Cs2SnBr2Cl2I2 (space group Fmmm, No. 69) by SCAN+rVV10 (remark: doubtful: it includes the strain energy of another functional's geometry) => energy of mixing from Cs2SnBr4I2 and Cs2SnCl4I2 in the I4/mmm structure 3.446 meV/atom